Calculated properties

compound	case	functional	remark	result
gas-phase abstraction Ta((CH3)3CN)(N(CH3)2)3 + H → Ta(CH3C(CH2)(CH3)N)(N(CH3)2)3 + H2	-	transition-state theory with Eckart tunneling on ωB97M-V//ωB97X-D3(BJ)	not checked against measurements	common logarithm of the limiting high-pressure reaction probability per collision at 100 °C -7.1; common logarithm of the limiting high-pressure reaction probability per collision at 200 °C -6.0; common logarithm of the limiting high-pressure reaction probability per collision at 300 °C -5.3; common logarithm of the limiting high-pressure reaction probability per collision at 400 °C -4.7
C on Se's site in free-standing monolayer 1T-HfSe2	-	r²SCAN+rVV10	a shallow level, mostly set by the cell's size; depends on the cell's size; one charge is never the lowest in HSE06 (negative U); such values missed their lab check	(-1/-2) charge transition level above the VBM 0.49 eV; (-1/-2) charge transition level below the CBM 0.47 eV; ε(-1/-2) − E_vac -5.41 eV
layered hexagonal (held flat) ZnO with Be on 33.3% of the cation sites	stress-free, one quasi-random Zn32Be16O48 cell	LDA	not checked against measurements	a-axis lattice parameter 3.122 angstrom; c-axis lattice constant 4.611 angstrom
P-3m1 Pt2Al3(01-12) under a thin melt-quenched SiO2 layer	layer of 40 atoms per nm², mean of 2 samples, 151 Å² surface cell	PBEsol with spin–orbit coupling + Boltzmann transport	the same calculation in r2SCAN missed its lab check on pure metals; a learned potential made the layer	diffusivity of surface scattering, 1 - p (0 if perfectly specular) 0.881; dρ/d(1/t) per surface in the thick-film limit, averaged over transport directions 26.29 μΩ cm nm; (ρ_film − ρ0)·t/2 for a thick film with two identical surfaces, j ∥ [2-1-10] 21.84 μΩ cm nm; (ρ_film − ρ0)·t/2 for a thick film with two identical surfaces, j ∥ [01-1-1] 30.72 μΩ cm nm
hydroxylated monoclinic HfO2(-111), with 2.3 terminal OH and 2.3 bridging OH per nm²	band of the O-H stretch of hydrogen-bonded OH bonded to two Hf (one mode per cell) at the reacting site before the step OH* + CF3COOH → O2CCF3* + H2O, 1.3 nm² cell	r²SCAN+rVV10	such values missed their lab check in r2SCAN+rVV10; rough for a hydrogen-bonded group	Morse-estimated fundamental ν01 2813 1/cm
bare Mo(110)	reaction MoO2Br2 → MoOBr2* + O* at a full inhibitor layer of acetylacetone (enol) (bound by Hacac → C5H7O2* + ½ H2; 3.3 per nm²), 1.54 nm² cell, gas at 10 Pa	transition-state theory on optB88-vdW//r²SCAN+rVV10	not checked against measurements; from a constrained structure, not a true saddle; its electronic state is in doubt; the top may be a constrained point on the way into the layer; with estimated vibrations	decadic logarithm of the reverse reaction rate constant, k in s⁻¹, at 400 °C 7.1
amorphous InGaZnO4 of low density (5.53 g/cm³)	O atom (bonded to 1 In, 1 Ga and 2 Zn; 3.45 Å from the defect) at an O vacancy (charge 0; the missing O was bonded to 2 In and 1 Ga; nearest metals In at 1.9 Å, In at 2.0 Å, Ga at 2.9 Å, Zn at 3.9 Å and Zn at 4.0 Å)	HSE06 on r²SCAN geometries	such values missed their lab check; a learned potential made the glass	electric quadrupole coupling constant C_Q of the O-17 nucleus -3.19 MHz
reaction Ru(dmbd)(CO)3(g) + 17/2 O2(g) → Ru(s) + 6 CO2(g) + 3 CO(g) + 5 H2O(g)	dmbd: 2,3-dimethylbutadiene	CCSD(T) with measured sublimation enthalpies	-	298 K reaction enthalpy -35.91 eV